Calculated properties

Pd5In3/InP(001) metal-semiconductor junction / r²SCAN / interfacial energy γ 0.75 J m⁻²
In0.375Al0.375Ga0.25As/GaAs0.625Sb0.375 on GaAs0.9375Sb0.0625(001) / HSE06+SOC / Ec(GaAs0.625Sb0.375) - Ec(In0.375Al0.375Ga0.25As) 0.065 eV / Ev(In0.375Al0.375Ga0.25As) - Ev(GaAs0.625Sb0.375) -0.590 eV / calculated energy gap of In0.375Al0.375Ga0.25As 1.367 eV / calculated energy gap of GaAs0.625Sb0.375 0.843 eV
ZrIr3/ZnS(001) metal-semiconductor junction / r²SCAN / interfacial energy γ 0.87 J m⁻²
P63/mmc C(0001) on R-3 Y6WO12(10-11) / r2SCAN+rVV10 (remark: this method failed a lab check: work of separation) / interfacial work of separation 0.38 J m⁻²
substitutional Pb impurity (Ge or Si site) at the Ge-on-Si(001) interface, 1.69×10¹⁴/cm² / HSE06 / interfacial segregation energy (Si bulk reference) -0.07 eV / interfacial segregation energy (Ge bulk reference) 0.00 eV / impurity energy in bulk germanium relative to bulk silicon -0.07 eV / band offset shift (Ge − Si) -0.02 eV
Hf5Si3/Si(111) metal-semiconductor junction, with segregated S / r2SCAN with HSE06 band edges (remark: this method failed its lab check) / Schottky barrier Φn 0.49 eV / Schottky barrier Φp 0.63 eV
amorphous Mg0.7Tb0.3O1.15/GaN heterojunction / dielectric-dependent PBE0 (remark: a learned potential made the glass; 4f levels left out) / calculated Eg of the dielectric 5.495 eV
hexagonal LaGa2(0001)/tetragonal CuGaS2(110) / r2SCAN+rVV10 with HSE06 band edges (remark: this method failed a lab check: a barrier's change between two metals on one substrate) / Schottky barrier Φn 0.84 eV / Schottky barrier Φp 1.35 eV
CuPd(110) on MgO(001) (rock salt structure) / r2SCAN+rVV10 (remark: this method failed a lab check: a work of adhesion's change between two substrates) / interfacial work of separation 1.05 J m⁻² / Wad (capped at 2γ_metal) 1.05 J m⁻² / wetting angle θ 118 deg
Ag3Ta/amorphous HfO2 gate stack / r²SCAN (remark: a learned potential made the glass) / work function Φ of the detached electrode 3.998 eV / unrelaxed work of separation 0.816 J m⁻²
Ibam Ba2ZnBi2(110) on P-3m1 La2O3(0001) / r2SCAN+rVV10 with HSE06 band edges / Ev(Ba2ZnBi2) - Ev(La2O3) 3.84 eV / Ec(Ba2ZnBi2) - Ec(La2O3) -1.40 eV
amorphous Al0.9Ba0.1O1.05N0.26/GaN heterojunction / dielectric-dependent PBE0 (remark: a learned potential made the glass) / calculated Eg of the dielectric 5.417 eV
tetragonal TiH2(101) on a cubic BaO(100) substrate / r2SCAN+rVV10 (remark: this method failed a lab check: work of separation) / interfacial work of separation 0.92 J m⁻²
WSi2/ZnSe(001) metal-semiconductor junction / r²SCAN / interfacial energy γ 2.31 J m⁻²
monoclinic Bi2In4S9(001) on a cubic HgF2(110) substrate / r2SCAN+rVV10 / interfacial work of separation 1.27 J m⁻² / smallest cross-interface atomic separation 2.12 Å / interface dipole 0.12 eV
trigonal CaZn2As2(10-11) on a cubic NaCl(100) substrate / r2SCAN+rVV10 / interfacial work of separation 0.39 J m⁻² / smallest cross-interface atomic separation 2.69 Å / interface dipole 0.60 eV
bilayer TaRuTe4 / r2SCAN+rVV10 (remark: this method failed a lab check: work of separation) / work of adhesion 0.355 J m⁻²
cubic InP(100) on cubic CdSe(100), coincidence cell 4 / r2SCAN+rVV10 with dielectric-dependent hybrid r2SCAN band edges / Ev(InP) - Ev(CdSe) 0.25 eV
P-3m1 Ni2In3(10-10) on Pmmn Ag3Sn(100) / r2SCAN+rVV10 / interfacial work of separation 1.93 J m⁻² / smallest cross-interface atomic separation 2.54 Å / V_CPD -0.32 eV
F-43m CdS(100) on I-42d CdGeAs2(100), fit 3 / r2SCAN+rVV10 with HSE06 band edges (remark: not checked against measurements) / Ev(CdS) - Ev(CdGeAs2) -1.78 eV / Ec(CdS) - Ec(CdGeAs2) -0.12 eV
Ru2Si/AlP(110) metal-semiconductor junction / r2SCAN with HSE06 band edges (remark: this method failed a lab check: a barrier's change between two contacts on one III–V crystal; this method failed a lab check: a barrier's change between two nitrides or other such compounds on Si or Ge) / Schottky barrier Φn 0.53 eV / Schottky barrier Φp 1.72 eV
Im-3m Cr(110) on I4/mmm VNi3(112) / r2SCAN+rVV10 / interfacial work of separation 4.97 J m⁻² / smallest cross-interface atomic separation 2.43 Å / V_CPD -0.58 eV
Fm-3m CoSi2(111) on I-42m Cu2CdSnTe4(001) / r2SCAN+rVV10 with HSE06 band edges (remark: this method failed a lab check: a barrier's change between two metals on one substrate) / Schottky barrier Φn 0.41 eV / Schottky barrier Φp 0.11 eV
a-SiO2/largely crystalline HfO2 stack with a dipole layer of 75% Te/25% Sr oxide / r2SCAN with HSE06's opening (remark: a learned potential made the glass) / calculated slab energy gap (Ec − Ev) 4.127 eV
cubic FeCo(110) on a rhombohedral BaTiO3(11-20) substrate / r2SCAN+rVV10 (remark: this method failed a lab check: work of separation) / interfacial work of separation 1.57 J m⁻²
pyrite-type PdSb2(100)/tetragonal LaOCl(001) / r2SCAN+rVV10 with HSE06 band edges (remark: this method failed a lab check: a barrier's change between two metals on one substrate) / Schottky barrier Φn 2.22 eV / Schottky barrier Φp 3.38 eV
I41/amd Sn(110) on P63/mmc MnTe(10-12) / r2SCAN+rVV10 / smallest cross-interface atomic separation 2.93 Å / interface dipole 0.23 eV
tetragonal Ni2B(101) on a trigonal BaMg2As2(0001) substrate / r2SCAN+rVV10 (remark: this method failed a lab check: work of separation) / interfacial work of separation 2.08 J m⁻²
monolayer MoSeTe stacked on monolayer Mo0.5W0.5Se2 / r2SCAN+rVV10 / interlayer binding energy 17.50 meV Å⁻² / interlayer distance d 3.739 Å / interface dipole -0.083 eV
hexagonal V2AlC(0001) on a TiO2(101) [I41/amd] substrate / r2SCAN+rVV10 (remark: this method failed a lab check: work of separation) / interfacial work of separation 2.54 J m⁻²
H_i at the Ag(110)/GaAs(110) interface, 2.2×10¹⁴/cm² / HSE06 (remark: another sort of site lies lower; an idealized interface; the same calculation in r2SCAN failed its lab check on Si and Ge) / segregation energy from bulk GaAs -1.65 eV / interfacial segregation energy (Ag bulk reference) -0.44 eV / energy of transfer from bulk GaAs to bulk silver -1.21 eV
Fm-3m Rh(111) on P-3m1 SrMg2N2(0001) / r2SCAN+rVV10 with HSE06 band edges (remark: this method failed a lab check: a barrier's change between two metals on one substrate) / Schottky barrier Φn 2.07 eV / Schottky barrier Φp 0.88 eV